DFT results

According to GGA-PBEsol, O3SeZn4 (I-42m) (constrained to the Zn4O3S lattice) has an elastic constant C33 of 151.2 GPa, an elastic constant C44 of 47.38 GPa, a Poisson's ratio (Hill average) of 0.396, a longitudinal speed of sound in a polycrystal of 5.466 km/s, a transverse speed of sound in a polycrystal of 2.272 km/s and an elastic Debye temperature of 322.2 K.

At the mBJ level, C3H5N3O4 (Cc) (at p = 3 GPa) shows a calculated band gap of 4.4 eV.

According to GGA-PBEsol, CaCu6Ge2 (P4/mmm) has a lowest optical phonon at the zone centre (negative if imaginary) of 33.01 cm⁻¹.

At the EAM (force field) level, L10 FeNi (+3% [100] uniaxial strain, lateral dimensions fixed) (remark: not the ground state) shows an energy relative to the unstrained cell of 13.24 meV/atom and a uniaxial stress, positive in tension of 12.46 GPa.